Simulation summary

hydroxylated anatase TiO2(001) slab with 4.7 terminally bound OH per nm² of surface, surface Ti atom (bonded to 6 O; 1.4 Å below the adsorbate-free surface's top heavy atom) beside the adsorbed product of the step O-Ti(OEt)3* + H2O → O-Ti(OH)(OEt)2* + EtOH (earlier: Ti(OEt)4 monomer binds at O-H and loses OEt as EtOH), 0.78 nm⁻² coverage; HSE06 ΔSCF on r2SCAN+rVV10 geometries (remark: its lab check passed, but had no case like this; the real surface's full reconstruction is left out; its calibration, in a metal, may not carry over; the product may have lower forms; less sure for a transition metal in a compound); Ti 2p3/2 BE (vs. E_vac of the adsorbate-free surface, one-point calibration to experiment) 463.35 eV